First-principles data

GaAl₆BN₈ (F4̄3m) (at a pressure of 6 GPa) was studied in r²SCAN, where its length of lattice vector a equals 8.536 angstrom, its theoretical density equals 3.786 g/cc, its average distance from each atom to its closest neighbor equals 1.792 angstrom, its minimum first-shell distance around Ga equals 1.887 angstrom, its maximum distance from Ga to its first-shell neighbors equals 1.887 angstrom and its volume change equals -2.552 %.
ScCd3AlO6 (R3m) (at 16 GPa) was studied in PBEsol, where its mean atomic volume equals 12.0 A^3/atom.
Cu₂InBS₄ (I4̄) was studied in PBEsol, where its mean atomic volume equals 17.1 A^3/atom.
Within rev-vdW-DF2, In4AuAs5 (Imm2) is found to have a mean atomic volume of 28.7 A^3/atom.
Ba₂SrSc (Pmmm) was studied in PBEsol, where its formation energy equals 0.29 eV atom⁻¹.
Within r²SCAN, V₄GaSn (P4/mmm) (lattice fixed to that of V₄GaGe) (remark: without LO-TO splitting) is found to have a highest optical phonon frequency at Γ of 374 cm⁻¹.
KBaSeCl (P4/mmm) was studied in r²SCAN, where its mean atomic volume equals 34.5 A^3/atom.
Li₂CdIn (F4̄3m) (lattice fixed to that of Li₂IrIn) was studied in HSE12, where its computed bandgap equals 0.00 eV.